Calculated properties

- Nb–In pair (neutral atoms, isolated), lowest electronic state found, head-on collision, by centre-of-mass energy: scalar-relativistic r²SCAN (remark: not checked against measurements) distance of closest approach r0 at E = 1000 eV 0.698 angstrom, distance of closest approach r0 at E = 3000 eV 0.4943 angstrom
- amorphous In-Ga-O with In:Ga = 1:5, O atom (neighbours Ga at 1.86 Å (which has 4 O), Ga at 1.88 Å (4 O), Ga at 1.96 Å (3 O); 2.9 Å from the defect) at an O vacancy (charge 0; the missing O was bonded to 3 Ga; nearest metals Ga at 1.4 Å, Ga at 1.5 Å, Ga at 2.3 Å, Ga at 2.7 Å and Ga at 3.4 Å): r2SCAN (remark: not checked against measurements; a learned potential made the glass; includes a lasting rearrangement of the glass; with the core hole its sign may differ) initial-state O 1s core-level binding energy shift relative to the O average in the defect-free film 0.73 eV, initial-state oxygen 1s core-electron binding energy minus that of the same atom without the defect 0.54 eV
- a-SiO2 with 2.1 OSiMe3/nm² and 2.1 OH/nm², etch step (*O)3Si(OSi(CH3)3) + HCl(g) → (*O)2SiCl(OSi(CH3)3) + *OH (HCl breaking the Si-O back bond), at the Si that starts bonded to O at 1.59, O at 1.61, O at 1.65 and O at 1.65 Å, whose 1.65 Å bond breaks, 1.45 nm² cell: RPBE//r²SCAN+rVV10 (remark: r2SCAN+rVV10 missed its lab check on barriers; one patch of a glass that a learned potential made; one site of one small amorphous model) activation barrier relative to the adsorbed reactants 1.84 eV, energy of the transition state with respect to the infinitely separated reactants 1.82 eV, reverse activation energy 2.81 eV
- oxidative attack of H2O2 together with HF on the Si–Si bond of the silicon model cluster Si(SiH3)2(OH)-SiH3 in water, 3 further explicit waters, etchant at 1 mol/L, its parts already together, an alternative to the lowest path found, multistep oxidation: LC-ωPBE-D3(BJ)/SMD//B3LYP-D4 (remark: this method missed its lab check) free energy of activation ΔG_act (25 °C, max. rise from reactants or any prior minimum) 121.7 kJ mol⁻¹
- amorphous TiO2 with 4.1 OH per 100 Å² of surface, reaction O-[C6H11]* + MoO2Cl2 → O-MoOCl2(O[C6H11])* at a full inhibitor layer of 3-hexyne (bound by hexyne + H* → C6H11*; 2.7 per nm²), 1.46 nm² cell, gas at 10 Pa: transition-state theory on r²SCAN+rVV10 (remark: not checked against measurements; an unconfirmed saddle; one patch of a glass that a learned potential made; with estimated vibrations) log₁₀ of the Arrhenius prefactor for the surface reaction starting from the adsorbed state, in s⁻¹, at 400 °C 13.2, log10 of the first-order rate constant for reaction of the adsorbed species, in s⁻¹, at 400 °C 5.4
- N_O in amorphous Ga-Zn oxide (Ga:Zn = 2:1), at an O site originally bonded to Ga at 1.94 Å, Zn at 1.97 Å, Zn at 1.98 Å, Ga at 2.13 Å, Fermi level at the conduction band minimum, against ½N2 and ½O2: DD-PBE0 (remark: a learned potential made the glass; not checked against measurements, and a related check on crystals missed; a single hole may be bound too weakly; one site in one model) formation energy in charge state 0 4.90 eV
- diamond cubic Si [Fd-3m], interstitial H, charge +1, D3d symmetry, local vibrational mode: the only one, an asymmetric Si-H-Si stretch: PBEsol at r²SCAN's lattice (remark: rough, as the stretch pulls hard on its neighbours) ω_harm (64-site cell, 1 k-point) 2079 cm-1
- second transition state in the aqueous cleavage of the Si-Si bond of Si(SiH3)(PH2)(OH)-SiH3 (a cluster model of silicon with phosphorus) by HF, 3 further explicit waters, etchant at 1 mol/L, associative path; at this point: Si-Si breaks and 2 H transfers: B3LYP-D4/C-PCM Si–Si distance to the leaving group 3.475 angstrom, imaginary frequency (absolute value) 83 cm-1
- CH3O adsorbed on Si-terminated hexagonal MoSi2(10-11): RPBE//rev-vdW-DF2 (remark: the same calculation in rev-vdW-DF2 missed its lab check) formation energy w.r.t. CH4(g) + H2O(g) + H2(g) 0.63 eV
- bare ruthenium(0001), reaction HfCp(NMe2)3 → C11H22HfN3* + H* (by C-H scission; HfCp(NMe2)3 = (cyclopentadienyl)tris(dimethylamido)hafnium) at a full inhibitor layer of N,N-dimethylaniline (bound by PhNMe2 → C8H10N* + ½ H2; 1.9 per nm²), 1.57 nm² cell: r²SCAN+rVV10 (remark: not checked against measurements) energy of the transition state with respect to the separated reactants 0.60 eV, activation energy from the adsorbed state 1.47 eV, transition-state energy difference between the inhibited and uninhibited surfaces (inhibited − uninhibited, each at its best site) 3.65 eV
- amorphous In-Ga oxide (In:Ga = 1:1), O atom (bonded to 1 In and 2 Ga; 3.32 Å from the defect) at an O vacancy (charge +2; the missing O was bonded to 3 In; nearest metals In at 1.9 Å, In at 2.3 Å, In at 2.4 Å, In at 3.1 Å and Ga at 3.2 Å): r2SCAN (remark: not checked against measurements; a learned potential made the glass; without the cell's charged background, about 0.2 eV higher per unit of positive charge; with the core hole its sign may differ) initial-state O 1s core-level binding energy shift relative to the O average in the defect-free film 0.45 eV, initial-state oxygen 1s core-electron binding energy minus that of the same atom without the defect 0.50 eV
- rs-Ga0.75Sc0.25N with 25 cation% Al, stress-free, one quasi-random Ga24Sc12Al12N48 cell: r2SCAN (remark: the same calculation in r2SCAN+rVV10 missed its lab check) total energy difference with respect to the wurtzite phase 434.3 meV per formula unit
- amorphous Al2O3 with an amorphous HfO2 overlayer, O atom (bonded to 4 Hf at 2.11 to 2.59 Å; 4.5 Å from the defect's centre; 3.4 Å into the amorphous HfO2 from the interface) at an O vacancy (charge +1; spin moment 1 μB; 4.1 Å into the amorphous HfO2 from the interface) in a stack: HSE06 ΔSCF (remark: atoms' shifts narrowly missed their lab check; one small model of the interface; the mean of any spin-split line; includes a wider rearrangement of the stack) O 1s binding energy shift relative to the average inside the defect-free amorphous HfO2 -0.09 eV
- S-doped puckered GeS monolayer, S on the Ge sublattice, free-standing: rev-vdW-DF2 (remark: an unsure charge correction; such values missed their lab check) (+/2+) charge transition level above the VBM -0.39 eV, (+/2+) charge transition level below the CBM 2.04 eV, (+2/+1) transition level referenced to vacuum -5.54 eV
- the reaction Mo(NH3)F2* → Mo(NH2)(HF)F* on Mo/N-terminated β-Mo2N(001): rev-vdW-DF2 (remark: this method missed its lab check) barrier height from the adsorbed reactant to the transition state 1.03 eV
- gas-phase reaction Ru(Me-amd)3 → Ru(Me-amd)2 + Me-amd, Me-amd: N,N'-dimethylacetamidinato: a collision-limit estimate on r²SCAN-D4//PBE0-D3(BJ) (remark: not checked against measurements) upper bound on log10(k∞/s⁻¹) at 200 °C -9.4, upper bound on log10(k∞/s⁻¹) at 300 °C -4.0, upper bound on log10(k∞/s⁻¹) at 400 °C -0.3